Computed values

compound & system & functional & remark & log10 of the uptake rate on TiN(100) over that on Si$_3$N$_4$ at 250 °C & log10 of the uptake rate on TiN(100) over that on Si$_3$N$_4$ at 350 °C \\
\hline
bare TiN(100) versus amorphous Si3N4 with 4.3 NH2 and 4.3 NH per nm² & initial uptake of (2,4-dimethylpentadienyl)(ethylcyclopentadienyl)ruthenium after the inhibitor acetylacetone (enol) (100 Pa; a full layer wherever it stays), precursor at 10 Pa & transition-state theory on r2SCAN+rVV10 (no better than guessing on published processes) & this method missed its lab check on sticking probabilities; first steps on ideal surfaces, not a film's selectivity; one patch of a glass that a learned potential made; the slab has a lower form; this approach missed its lab check on selectivity; uptake on Si3N4 may be too low; uptake on TiN(100) is rough & -36.3 & -31.4 \\